First-principles data

crystal & space group & system & method & remark & result \\
\hline
CoNi$_{2}$Ge$_{6}$ & I4/mmm, no. 139 & - & DFT-PBEsol & - & density of states within about 0.2 eV of the Fermi energy 0.406 states/eV per atom \\
PtNi3SiGe3 & Pm & - & DFT (LDA) & - & density of states within about 0.2 eV of the Fermi energy 0.286 states/eV per atom \\
HfTiCSi & R3m, no. 160 & (0001) plane strained biaxially by +4.5% & DFT-r2SCAN & - & density of states within about 0.2 eV of the Fermi energy 0.434 states/eV per atom; average Fermi velocity 4.555 10⁵ m/s; half-trace of the in-plane stress tensor (compression negative) 10.02 GPa \\
ReSTe & R3m, no. 160 & - & PBE+D3(BJ) & - & density of states within about 0.2 eV of the Fermi energy 0.807 states/eV per atom; average Fermi velocity 2.931 10⁵ m/s; Voigt–Reuss–Hill shear modulus 23.55 GPa; aggregate Young's modulus Y (VRH) 61.75 GPa; elastic constant C$_{11}$ 136.8 GPa; elastic constant C$_{12}$ 18.72 GPa \\
B2 CoTi & Pm-3m & - & revPBE & - & density of states within about 0.2 eV of the Fermi energy 0.847 states/eV per atom; average Fermi velocity 3.582 10⁵ m/s; electron spin polarization in an energy window around E$_{F}$ 45.78 %; maximum spin magnetic moment on a single atom 0.954 Bohr magnetons \\
W$_{2}$MoCrN$_{4}$ & P$\bar{3}$m1, no. 164 & uniaxial [0001] strain of -1% & DFT-r2SCAN & doubtful: the average over energy may be far from the value at the Fermi level itself, and can even change the other way & density of states within about 0.2 eV of the Fermi energy 0.431 states/eV per atom \\
WMoN$_{2}$ & P$\bar{6}$m2, no. 187 & (0001) plane strained biaxially by -1% & rSCAN & - & density of states within about 0.2 eV of the Fermi energy 0.549 states/eV per atom; average Fermi velocity 6.301 10⁵ m/s \\
TaNbRu$_{6}$ & P4/mmm, no. 123 & - & DFT-PBEsol & - & density of states within about 0.2 eV of the Fermi energy 1.133 states/eV per atom; Voigt–Reuss–Hill shear modulus 147.2 GPa; aggregate Young's modulus Y (VRH) 380.0 GPa; elastic constant C$_{11}$ 437.7 GPa; elastic constant C$_{12}$ 225.8 GPa; elastic constant C$_{13}$ 239.6 GPa \\
Ga$_{2}$O$_{3}$ & P$\bar{4}$m2, no. 115 & - & DFT-PBEsol & doubtful & density of states within about 0.2 eV of the Fermi energy 0.081 states/eV per atom \\
Pt$_{2}$CdZn & P4/mmm, no. 123 & - & DFT-PBEsol & - & density of states within about 0.2 eV of the Fermi energy 0.226 states/eV per atom; average Fermi velocity 10.60 10⁵ m/s \\
NbPI & P$\bar{6}$m2, no. 187 & P = 1.5 GPa & DFT (LDA) & - & density of states within about 0.2 eV of the Fermi energy 0.557 states/eV per atom \\
AuMg$_{3}$ & P6$_{3}$/mmc, no. 194 & - & PBE+D3(BJ) & doubtful & density of states within about 0.2 eV of the Fermi energy 0.298 states/eV per atom \\
NbTiN$_{2}$ & P4/mmm, no. 123 & - & revTPSS & - & density of states within about 0.2 eV of the Fermi energy 0.436 states/eV per atom; average Fermi velocity 8.115 10⁵ m/s \\
TiMoCo6 & P-6m2 & -2.4% biaxial strain in the (0001) plane & DFT-r2SCAN & - & density of states within about 0.2 eV of the Fermi energy 0.753 states/eV per atom; strain energy E$_{s}$ 23.98 meV per atom; half-trace of the in-plane stress tensor (compression negative) -15.43 GPa \\
ZrRh & Pm-3m & - & DFT (LDA) & - & density of states within about 0.2 eV of the Fermi energy 0.885 states/eV per atom; average Fermi velocity 5.729 10⁵ m/s \\
Zr$_{2}$InC MAX phase & - & - & PBE+SOC & - & density of states within about 0.2 eV of the Fermi energy 0.291 states/eV per atom \\
PdPtNi$_{2}$ & Pmm2, no. 25 & in the FePtNi$_{2}$ lattice & DFT-PBE & - & density of states within about 0.2 eV of the Fermi energy 1.671 states/eV per atom; average Fermi velocity 1.994 10⁵ m/s; electron spin polarization in an energy window around E$_{F}$ -73.96 %; maximum spin magnetic moment on a single atom 0.798 Bohr magnetons \\
TaVSe$_{5}$ & Pm, no. 6 & - & DFT-PBE & - & density of states within about 0.2 eV of the Fermi energy 0.696 states/eV per atom; electron spin polarization in an energy window around E$_{F}$ 39.22 %; maximum spin magnetic moment on a single atom 1.048 Bohr magnetons \\
NbAg & P4/nmm, no. 129 & - & DFT-r2SCAN & - & density of states within about 0.2 eV of the Fermi energy 0.731 states/eV per atom; average Fermi velocity 4.252 10⁵ m/s \\
TiMoSe$_{4}$ & P$\bar{6}$m2, no. 187 & in the WMoSe$_{4}$ lattice & PBE+D3(BJ) & - & density of states within about 0.2 eV of the Fermi energy 0.253 states/eV per atom \\
Co$_{3}$Ni$_{3}$Cd$_{2}$C$_{2}$ & P4mm, no. 99 & - & DFT-r2SCAN & - & density of states within about 0.2 eV of the Fermi energy 0.554 states/eV per atom; electron spin polarization in an energy window around E$_{F}$ -35.39 %; maximum spin magnetic moment on a single atom 1.557 Bohr magnetons \\
Co$_{2}$Ni & P4/nmm, no. 129 & - & optB86b-vdW & - & density of states within about 0.2 eV of the Fermi energy 1.120 states/eV per atom; electron spin polarization in an energy window around E$_{F}$ -72.91 %; maximum spin magnetic moment on a single atom 1.646 Bohr magnetons \\
AuAg$_{4}$In$_{3}$ & P$\bar{6}$m2, no. 187 & - & DFT-PBEsol & doubtful & density of states within about 0.2 eV of the Fermi energy 0.350 states/eV per atom \\
NbSi$_{3}$C$_{4}$ & P3m1, no. 156 & - & optB88-vdW & - & density of states within about 0.2 eV of the Fermi energy 0.419 states/eV per atom \\